Q: What does r2SCAN+rVV10 give for NpO5C [Imm2]?
A: The magnetic moment per atom is 0.00 Bohr magnetons per atom.

Task: estimate the HSE result for AlAuO2 [I-4m2].
Answer: magnetic moment per atom 0.00 Bohr magnetons per atom

Task: estimate the r2SCAN+U result for Ni3LiO6 [R3].
Answer: magnetic moment per atom 0.10 Bohr magnetons per atom

Q: What does rev-vdW-DF2 give for CuBr [P3121]?
A: The magnetic moment per atom is 0.00 Bohr magnetons per atom.

Q: What does r²SCAN give for NaErO2 [R-3m] (remark: 4f moments left out)?
A: The magnetic moment per atom is 0.00 Bohr magnetons per atom.

Q: What does r²SCAN give for Ni3Ta3SiB2 [P-62m]?
A: The magnetic moment per atom is 0.00 Bohr magnetons per atom.

Q: What does GGA-PBEsol give for CO2 [Pa-3]?
A: The magnetic moment per atom is 0.00 Bohr magnetons per atom.

Task: estimate the r²SCAN result for AuPO4 [C2/c].
Answer: magnetic moment per atom 0.00 Bohr magnetons per atom

Task: estimate the r2SCAN+rVV10 result for Tl2SnTe2 [P1].
Answer: magnetic moment per atom 0.00 Bohr magnetons per atom

Q: What does r²SCAN give for ZnAg4Pr [F-43m] (remark: 4f moments left out)?
A: The magnetic moment per atom is 0.00 Bohr magnetons per atom.

Q: What does r²SCAN give for K2OsO4 [P-62m]?
A: The magnetic moment per atom is 0.00 Bohr magnetons per atom.

Task: estimate the GGA-PBE result for Ga2ZnCo [P-421m].
Answer: magnetic moment per atom 0.00 Bohr magnetons per atom

Q: What does r2SCAN+rVV10 give for NbBr4 [Cc]?
A: The magnetic moment per atom is 0.00 Bohr magnetons per atom.

Q: What does r2SCAN+rVV10 give for Ti2LiCl6 [P-1]?
A: The magnetic moment per atom is 0.33 Bohr magnetons per atom.

Task: estimate the r²SCAN result for hexagonal ZrO [P-62m].
Answer: magnetic moment per atom 0.00 Bohr magnetons per atom

Task: estimate the r²SCAN result for IrRu3Eu2As4 [C222].
Answer: magnetic moment per atom 1.41 Bohr magnetons per atom